At the optB88-vdW//rev-vdW-DF2 level, the formation of MoF5* and NH2* from Mo(NH2)F5* on the Mo/N-terminated (001) facet of β-phase Mo2N (remark: the same calculation in rev-vdW-DF2 missed its lab check) shows an activation barrier from the adsorbed reactant of 0.32 eV.
According to HSE06, O vacancy with 2 added H atoms near the amorphous HfO2/amorphous InGaZn4O7 interface (a-InGaZn4O7 side of interface 1, d = 1.8 Å) (remark: one site in one model; one charge is only metastable; the glass itself may hold the carrier; the passivant doesn't stay bonded at the defect; its depth differs with its charge; this method missed its lab check) has a transition level above valence band of amorphous InGaZn4O7 (+4/+2) of 2.88 eV.
At the r²SCAN+rVV10 level, a substitutional arsenic impurity at the aluminum site (AsAl) in AlSb shows a unpaired electrons (charge +2) of 0.0, a unpaired electrons (charge +1) of 1, a unpaired electrons (charge 0) of 0.0 and a local moment on the As atom (charge +1, in its PAW sphere) of 0.07 μB.
According to ωB97M-V//ωB97X-D3(BJ), gaseous Mo(C2Me2)(CO)4 (name: (2-butyne)tetracarbonylmolybdenum) has a Mo 4d share of the orbital emptied by vertical ionization of 49 %, a C 2p share of the orbital emptied by vertical ionization of 25 %, a O 2p share of the orbital emptied by vertical ionization of 19 % and a root-mean-square radius of the orbital emptied by vertical ionization of 1.9 Å.
At the transition-state theory with Eckart tunneling on PW6B95-D3(BJ)//ωB97X-D3(BJ) level, the gas-phase oxidative addition WCp2 + H2 → WH2Cp2 (remark: the same calculation in ωB97M-V missed its lab check on rates; spin-contaminated; needs a change of spin, so may be far slower; may be far slower at low pressure; strong spin-orbit coupling is left out) shows a log10 of the rate constant in cm³ molecule⁻¹ s⁻¹ (100 °C, singlet path, high-pressure limit) of -17.0, a log10 of the rate constant in cm³ molecule⁻¹ s⁻¹ (200 °C, singlet path, high-pressure limit) of -15.7, a log10 of the rate constant in cm³ molecule⁻¹ s⁻¹ (300 °C, singlet path, high-pressure limit) of -14.9 and a log10 of the rate constant in cm³ molecule⁻¹ s⁻¹ (400 °C, singlet path, high-pressure limit) of -14.3.
According to ωB97M-V//r²SCAN+rVV10, the etch step (*Si)SiCl3 → *SiCl + SiCl2(g) (SiCl2 leaving; once the site has reacted with 2 HCl) on Si0.5Ge0.5(100)-(2×1), with one Cl on each dimer atom (1.22 nm² slab cell) (remark: r2SCAN+rVV10 missed its lab check on barriers; includes the strain of a crowded layer; one random arrangement of the alloy) has an activation barrier of 1.76 eV and a reverse barrier (from the adsorbed products) of 0.67 eV.
According to r²SCAN+rVV10 with PBEsol's Born charges and ε∞, a (100)-oriented TiO2/ZrO2 superlattice in the rutile structure (1 and 3 cation planes in turn, stress-free, space group P2, the ideal rutile cell's axes, single domain at 0 K and fixed strain) (remark: this method missed its lab check; the cell is polar, so this may be a frozen ferroelectric's response; undoped rutile TiO2 comes out much too soft) has a mean static permittivity of 34.9, a static permittivity normal to the layers of 36.6, a static permittivity along a of 36.6, a static permittivity along b of 37.6 and a static permittivity along c of 30.5.
At the rev-vdW-DF2 level, adsorbed cyclo[CH2CH2CH2CHCH] on the Si-terminated Mo3Si(110) surface shows a shortest bond from adsorbate C to surface Mo of 2.22 Å, a shortest bond from adsorbate C to surface Si of 2.05 Å and a longest C-C bond length within the adsorbate of 1.55 Å.
According to one-shot HSE06 on r²SCAN+rVV10 orbitals and geometries, an isolated slab with 12 metal-atom layers built from bulk ferroelectric Pca21 HfO2 in the (011) orientation (polar c axis, 1 O²⁻ moved from the negative face to the positive face per 1×2 surface supercell of 74 Å²) (remark: not checked against measurements; the k-mesh can miss a band edge) has an ionisation energy (polarization's positive face) of 6.53 eV, an ionisation energy (polarization's negative face) of 6.55 eV, an electron affinity (polarization's positive face) of 1.84 eV, an electron affinity (polarization's negative face) of 1.85 eV and a calculated band gap (counting any surface states) of 4.69 eV.
According to transition-state theory on r²SCAN+rVV10, the reaction [C5H7O2]* + Ru(EtCp)(dmpd) → dmpd* + [C5H7O2]Ru(EtCp)* (Ru(EtCp)(dmpd) = (2,4-dimethylpentadienyl)(ethylcyclopentadienyl)ruthenium) at a full inhibitor layer of acetylacetone (enol) (bound by Hacac → C5H7O2* + ½ H2; 3.4 per nm²), less one molecule per cell, on bare TiN(100) (1.78 nm² cell, gas at 10 Pa) (remark: not checked against measurements; a structure isn't fully relaxed; from a constrained structure, not a true saddle; its electronic state is in doubt; the final products' energy is unknown; with estimated vibrations) has a log10 of the net rate per site in s⁻¹, ignoring competing reactions (150 °C) of -58.6, a log10 of the net rate per site in s⁻¹, ignoring competing reactions (250 °C) of -47.7 and a log10 of the net rate per site in s⁻¹, ignoring competing reactions (350 °C) of -40.2.
According to r2SCAN, an additional Cl atom in a-Ru50Ta50 (in one cell, at the most stable site, with nearby atoms Ta 2.48, Ru 2.49, Ta 2.49, Ta 2.51, Ta 2.59 Å away) (remark: a learned potential made the glass) has a vibrational frequency of Cl in the fixed host (lowest of three modes) of 191 cm⁻¹, a vibrational frequency of Cl in the fixed host (middle of three modes) of 280 cm⁻¹ and a vibrational frequency of Cl in the fixed host (highest of three modes) of 311 cm⁻¹.
According to LDA, tetragonal HfO2:Sn (P42/nmc, Sn at 37.5% of cations) (relaxed lattice parameters and positions (zero stress), one Hf20Sn12O64 SQS, no configurational averaging) (remark: not checked against measurements; the tetragonal cell is distorted, and is tetragonal only on average) has a mean optical permittivity of 5.07.
According to r2SCAN, the Mo-terminated A15 Mo3Si(001) / 4 atomic planes of hcp Ru(0001) / Mo-terminated A15 Mo3Si(001) junction (bottom-to-top order, 4:15:4 commensurate interface supercell (surface cells per layer), max. strain 1.4%, layer-to-layer twist of close-packed rows 14°, then 14°) (remark: this method missed its lab check; an idealized interface) has a work of adhesion (between the Ru and the upper Mo3Si) of 3.67 J/m².
At the r²SCAN ΔSCF on r²SCAN+rVV10 geometries level, a C atom (in C2H6N; bonded to 3 H and N; one of 2 alike) of the adsorbed product of the step SiMe3(NMe2) → SiMe3* + NMe2* on adsorbate-free Pd(111) (adsorbed at a surface density of 0.95 × 10¹⁴ per cm²) (remark: not checked against measurements; the product may have lower forms) shows a core-level C 1s binding-energy shift (relative to C bonded to 3 H and N in gaseous SiMe3(NMe2), after adding the adsorbate-free surface's work function) of -1.02 eV, an initial-state part of the C 1s shift (relative to C bonded to 3 H and N in gaseous SiMe3(NMe2), after adding the adsorbate-free surface's work function) of 1.63 eV and a final-state (screening) part of the C 1s shift (relative to C bonded to 3 H and N in gaseous SiMe3(NMe2), after adding the adsorbate-free surface's work function) of -2.65 eV.
At the r²SCAN ΔSCF on r²SCAN+rVV10 geometries level, a surface Rh atom (bonded to 9 Rh, and to Cl of the adsorbate; level with the adsorbate-free surface's top heavy atom; one of 3 alike) beside intact adsorbed SiCl4 on adsorbate-free Rh(111) (adsorbed at a surface density of 1.01 × 10¹⁴ per cm²) (remark: its lab check passed, but had no case like this; at best metastable, as a reacted form is lower) shows a core-level Rh 3d5/2 binding energy (from the Fermi level, calibrated to one measured line) of 306.78 eV, a core-level Rh 3d5/2 binding-energy shift (relative to the substrate's own line) of -0.44 eV, an initial-state part of the Rh 3d5/2 shift (relative to the substrate's own line) of -0.48 eV and a final-state (screening) part of the Rh 3d5/2 shift (relative to the substrate's own line) of 0.04 eV.
At the PBE0-D3(BJ)//ωB97X-D3(BJ) level, gaseous TiFCl3 (name: trichlorofluorotitanium) shows a vertical ionization energy of 11.60 eV.
At the r²SCAN+rVV10 level, the reaction MoO2Br* + H2 → MoHOBr(OH)* on O-MoO2Br*-bearing amorphous SiO2 surface with 4.1 OH per nm², made by O-H* + MoO2Br2 → O-MoO2Br* + HBr (in-plane cell area 1.45 nm²) (remark: one patch of a glass that a learned potential made; the slab has a lower form) shows a length of the new H-O bond in the product of 0.98 Å and a length of the new Mo-H bond in the product of 1.70 Å.
At the rev-vdW-DF2 level, SiI4 on the Si-precovered (7.3 atoms nm⁻²), Si-terminated tetragonal MoSi2(112) surface (slab cell with a surface area of 1.24 nm²) (remark: this method missed its lab check on clean surfaces; the search may have missed a lower arrangement of the layer) shows an adsorption energy (negative if bound) of -0.90 eV.
According to optB88-vdW//rev-vdW-DF2, adsorbed layer of C atoms on Si-terminated Mo5Si3(110) (slab cell with a surface area of 1.01 nm²) (remark: not checked against measurements) has a mean formation energy per adsorbate (1.0 per nm², against CH4(g) and H2(g)) of 2.11 eV.
At the r2SCAN level, an O atom (bonded to 3 In; 3.49 Å from the defect) at an O vacancy holding two H (charge 0; as two H on metals; the missing O was bonded to 2 In and 1 Ga; nearest metals Ga at 1.8 Å, In at 2.3 Å, In at 2.4 Å, Ga at 3.2 Å and Ga at 3.4 Å) in InGaZnO4 in a low-density amorphous state at 5.24 g/cm³ (remark: not checked against measurements; a learned potential made the glass; with the core hole its sign may differ) shows an initial-state O 1s binding-energy shift (relative to its element's mean in the defect-free film) of 0.12 eV and an initial-state O 1s binding-energy shift (relative to the same atom without the defect) of -0.01 eV.
At the scalar-relativistic PBE0 level, an isolated neutral H–C atom pair (lowest unrestricted SCF solution located) (remark: unlike r2SCAN's) shows a net number of unpaired spins (0.6 Å apart) of 1, a net number of unpaired spins (0.7 Å apart) of 1 and a net number of unpaired spins (0.8 Å apart) of 1.
At the RPBE//rev-vdW-DF2 level, Mo(CH2CHCH2)4(g) + 6 N2H4(g) → Mo(s) + 12 HCN(g) + 16 H2(g) (remark: this method missed its lab check, putting depositions too far uphill) shows an electronic reaction energy of 10.82 eV, a reaction free energy with each gas at 1 bar (200 °C) of -7.51 eV, a reaction free energy with each gas at 1 bar (300 °C) of -10.46 eV and a reaction free energy with each gas at 1 bar (400 °C) of -13.45 eV.
At the PBEsol + Boltzmann transport with a constant mean free path level, LiCu2Ge [Fm-3m] (r2SCAN structure) (remark: not checked against measurements) shows a transverse orbital magnetoresistance Δρ/ρ (averaged over three axes, with field times mean free path at 100 T nm) of 0.73 %, a transverse orbital magnetoresistance Δρ/ρ (averaged over three axes, with field times mean free path at 1000 T nm) of 21 %, a longitudinal orbital magnetoresistance Δρ/ρ (averaged over three axes, with field times mean free path at 100 T nm) of 0.57 % and a longitudinal orbital magnetoresistance Δρ/ρ (averaged over three axes, with field times mean free path at 1000 T nm) of 15 %.
At the optB88-vdW//rev-vdW-DF2 level, the reaction SiN* → N* + Si* on Ru/Si-terminated CsCl-type RuSi(110) (remark: the same calculation in rev-vdW-DF2 missed its lab check; the saddle has no imaginary mode on a rigid slab) shows an activation barrier from the adsorbed reactant of 1.20 eV.